Within LAK, cubic barium ruthenium trioxide is found to have a ΔHf of -2.14 eV/atom. Within AM05, Sn3Si4Ge7 (R3m) (R3m order with 43% unlike pairs) is found to have a ΔHf of 0.08 eV/atom. Within LDA, C6H8B2O4 (P-1) (remark: doubtful: it includes the strain energy of another functional's geometry) is found to have a ΔHf of -0.82 eV/atom. Within LDA, calcium fluorotitanate (Fm-3m) (remark: doubtful: it includes the strain energy of another functional's geometry) is found to have a ΔHf of -3.82 eV/atom. Within PBEsol, HfWO4 (I41md) is found to have a ΔHf of -2.64 eV/atom. Within SevenNet-0 (machine-learned potential), Ta8Nb2VMo (I4/mmm) is found to have a ΔHf of -0.07 eV/atom. Y3CoTe (P21/m) was studied in PBEsol, where its ΔHf equals -0.68 eV/atom. Within PBEsol, Pt7Ni4 (P-1) is found to have a ΔHf of -0.05 eV/atom. Ca2MgRh2 (Immm) was studied in LDA (remark: doubtful: it includes the strain energy of another functional's geometry), where its ΔHf equals -0.41 eV/atom. Within MACE-MPA-0 (machine-learned potential), FePdCu2 (I-4m2) is found to have a ΔHf of 0.00 eV/atom. Within HSE06, Sr4ZnO5 (I4) is found to have a ΔHf of -2.44 eV/atom. ZrAgGa (P63/mmc) was studied in optB88-vdW, where its ΔHf equals -0.30 eV/atom. Within LDA, BaSiN2O8 (C2/m) (remark: doubtful: it includes the strain energy of another functional's geometry) is found to have a ΔHf of -1.57 eV/atom. Cd2Ge2Sb3P (C2) was studied in r²SCAN (remark: doubtful: it includes the strain energy of another functional's geometry), where its ΔHf equals -0.03 eV/atom. Within r2SCAN+D3(BJ), ordered Sn0.5Ge0.5SSe (Cm) is found to have a ΔHf of -0.35 eV/atom. PtTa2Te5Se (Cm) was studied in optB88-vdW, where its ΔHf equals -0.39 eV/atom. stishovite (silicon(IV) oxide) (P42/mnm) was studied in LDA (remark: doubtful: it includes the strain energy of another functional's geometry), where its ΔHf equals -3.16 eV/atom. As measured, it has a formation enthalpy of -874.4 kJ/mol (stishovite, 298 K). Within MACE-MPA-0 (machine-learned potential), ordered AgInS0.5Te1.5 (C2) is found to have a ΔHf of -0.34 eV/atom. Within SevenNet-0 (machine-learned potential), Cr3GeP (Cmcm) is found to have a ΔHf of -0.28 eV/atom. Hf2ZrNbO8 (P-42m) was studied in LDA (remark: doubtful: it includes the strain energy of another functional's geometry), where its ΔHf equals -3.57 eV/atom. KIBr2 (P63/mmc) was studied in r²SCAN, where its ΔHf equals -1.17 eV/atom. Within PBEsol+D3(BJ), Na5InF8 (I-4) is found to have a ΔHf of -2.80 eV/atom. Pt2NiPdSe8 (P-1) was studied in r2SCAN+rVV10, where its ΔHf equals -0.38 eV/atom. TiTaNiGe5 (P4/mmm) was studied in vdW-DF (remark: doubtful: it includes the strain energy of another functional's geometry), where its ΔHf equals 0.22 eV/atom. Within RPA@PBEsol, TaFe2B4 (Immm) (remark: doubtful: it includes the strain energy of another functional's geometry) is found to have a ΔHf of -0.46 eV/atom. Within mBEEF, Ba3Bi2S7 (I4/mmm) (remark: doubtful: it includes the strain energy of another functional's geometry) is found to have a ΔHf of -1.20 eV/atom. Y4PtTe3 (Cmmm) was studied in r2SCAN+rVV10 (remark: doubtful: it includes the strain energy of another functional's geometry), where its ΔHf equals -1.53 eV/atom. Within HSE06, Sc2Ni3 (Cmce) is found to have a ΔHf of -0.43 eV/atom. Ca3FeRuO8 (R3m) was studied in TM (remark: doubtful: it includes the strain energy of another functional's geometry), where its ΔHf equals -1.88 eV/atom. NbSnSe4 (C2/m) was studied in LDA (remark: doubtful: it includes the strain energy of another functional's geometry), where its ΔHf equals -0.53 eV/atom. Within r2SCAN+rVV10, GeSb4STe6 (P-3m1) is found to have a ΔHf of -0.15 eV/atom. Within PBEsol, Pt5Co2Sn (I4/mmm) is found to have a ΔHf of -0.19 eV/atom.